Calculated properties

## Cr3 Mn4 [I4/mmm, No. 139], (001) facet, film thickness 9.7 Å
HSE06 results
average DOS within approximately ±0.2 eV of the Fermi level: 0.574 states/eV per atom

## CaPb [P4/mmm], (110) surface, 5.0 Å film
LDA results
average DOS within approximately ±0.2 eV of the Fermi level: 0.564 states/eV per atom

## C2 Ti1 Zr1 [R3̄m, No. 166], (112̄0) facet, film thickness 9.5 Å
r2SCAN+rVV10 results
average DOS within approximately ±0.2 eV of the Fermi level: 0.257 states/eV per atom

## antifluorite K₂IrBr₆, (111) facet, film thickness 5.9 Å
HISS+SOC results
average DOS within approximately ±0.2 eV of the Fermi level: 0.559 states/eV per atom

## Fe2 Ge1 O5 [Cmcm, No. 63], (001) facet, film thickness 14.2 Å
PBEsol results
average DOS within approximately ±0.2 eV of the Fermi level: 0.357 states/eV per atom
spin polarization around the Fermi energy: 5.87 %
maximum local spin moment: 3.648 Bohr magnetons

## Ti2In5 [P4/mbm], (100) surface, 5.0 Å film
r2SCAN+rVV10 results
average DOS within approximately ±0.2 eV of the Fermi level: 1.314 states/eV per atom

## Sc4 Zn1 [I4/mmm, No. 139], (101) facet, film thickness 6.4 Å
rev-vdW-DF2 results
average DOS within approximately ±0.2 eV of the Fermi level: 1.925 states/eV per atom

## Cu1 La3 [Imm2, No. 44], (100) facet, film thickness 9.0 Å
r2SCAN+SOC results
average DOS within approximately ±0.2 eV of the Fermi level: 1.176 states/eV per atom

## Al1 Cu3 Ni4 [I4/mmm, No. 139], (100) facet, film thickness 3.6 Å
r2SCAN results
average DOS within approximately ±0.2 eV of the Fermi level: 0.942 states/eV per atom

## MnHgSe2 [R-3m], (11-20) surface, 6.7 Å film
PBEsol results
average DOS within approximately ±0.2 eV of the Fermi level: 0.506 states/eV per atom
spin polarization around the Fermi energy: 8.49 %
maximum local spin moment: 3.075 Bohr magnetons

## MgIn3Sn2 [Cmmm]
HISS results
average DOS within approximately ±0.2 eV of the Fermi level: 0.384 states/eV per atom

## Ga1 Mg1 [P6̄m2, No. 187], (112̄0) facet, film thickness 7.9 Å
HSE12 results
average DOS within approximately ±0.2 eV of the Fermi level: 0.302 states/eV per atom

## C4 Hf5 N1 [I4/m, No. 87], (100) facet, film thickness 10.9 Å
PBEsol results
average DOS within approximately ±0.2 eV of the Fermi level: 0.138 states/eV per atom

## Rh3Cu [R-3m], (11-20) surface, 8.0 Å film
r2SCAN+SOC results
average DOS within approximately ±0.2 eV of the Fermi level: 1.286 states/eV per atom

## Au2 Ga2 Sb1 [P6₃/mmc, No. 194]
r2SCAN results
average DOS within approximately ±0.2 eV of the Fermi level: 0.311 states/eV per atom

## Au4 Cu5 Zn1 [C2/m, No. 12], (010) facet, film thickness 3.9 Å
PBEsol results
average DOS within approximately ±0.2 eV of the Fermi level: 0.378 states/eV per atom